LAK + Landauer transport run on the Σ7 (41-50) twin boundary in WC-type TaN (remark: the same calculation in r2SCAN missed its lab check on pure metals' clean boundaries; a lower structure may exist; sensitive to the cell, as the crystal has few channels) finished: specific resistance = 162 fΩ m², mean electron reflection probability = 82.4 %, Landauer conductance per area = 0.005091 ×10¹⁵ S/m²
r2SCAN + Landauer transport run on the asymmetric 46.4° grain boundary (12 -11 5)/(16 -3 -5) (Σ29) in CsCl-type RuAl (remark: this method missed its lab check on pure metals' clean boundaries) finished: specific resistance = 1.26 fΩ m², mean electron reflection probability (incident from the (12 -11 5) grain) = 63.6 %, mean electron reflection probability (incident from the (16 -3 -5) grain) = 62.0 %, Landauer conductance per area = 0.4999 ×10¹⁵ S/m²
PBEsol with spin–orbit coupling + Landauer transport run on (116)[1-10] symmetric tilt GB in C11b-structure WSi2 (remark: the same calculation in r2SCAN missed its lab check on pure metals' clean boundaries; sensitive to the cell, as the crystal has few channels) finished: specific resistance = 3.89 fΩ m², mean electron reflection probability = 38.8 %, Landauer conductance per area = 0.09970 ×10¹⁵ S/m²
r2SCAN + Landauer transport run on (11-22) twin boundary in WC-type WC (remark: this method missed its lab check on pure metals' clean boundaries) finished: specific resistance = 5.04 fΩ m², mean electron reflection probability = 57.7 %, Landauer conductance per area = 0.1144 ×10¹⁵ S/m²